DFT results

the surface reaction AlH(CH3)_ads → AlH_ads + CH3_ads on NiAl(100), Al termination was studied in r2SCAN+rVV10//rev-vdW-DF2 (remark: this method puts whole depositions too far uphill), where its reaction energy with each species adsorbed separately equals -0.16 eV.
Within r2SCAN+rVV10, the etch step (*Ge)(*Si)GeCl2 + HCl(g) → (*Ge)GeCl3 + *SiH (HCl breaking the Ge-Si back bond; once the site has reacted with 1 Cl2) on Si0.5Ge0.5(100)-(2×1), with one Cl on each dimer atom (at the Ge that starts bonded to Cl at 2.18, Cl at 2.27, Si at 2.44 and Ge at 2.52 Å, whose 2.44 Å bond breaks, 1.22 nm² cell) (remark: includes the strain of a crowded layer; one random arrangement of the alloy) is found to have a change in perpendicular dipole moment per cell from the starting surface to the end of the step (positive towards the vacuum, any evolved gas removed) of -0.02 e Å.